* tetragonal SrMnSb2 (strontium manganese antimonide) (P4/nmm, tetragonal), (101) slab, slab thickness = 4.1 Å: r²SCAN (remark: not the ground state; doubtful: it includes the strain energy of another functional's geometry) surface energy γ 0.5 J/m^2
* (010) monoclinic intermetallic CuIn2Sn2 surface (C2/c, monoclinic), slab thickness = 11.5 Å: r²SCAN (remark: doubtful: it includes the strain energy of another functional's geometry) surface energy γ 0.4 J/m^2
* rhombohedral VMoF6 (vanadium molybdenum fluoride) (R-3, rhombohedral), (10-10) slab, slab thickness = 7.4 Å: GGA-PBEsol surface energy γ 0.9 J/m^2
* CsTl2NbTe4 (I-42m), (001) surface, 9.0 Å film: r²SCAN surface energy γ 0.1 J/m^2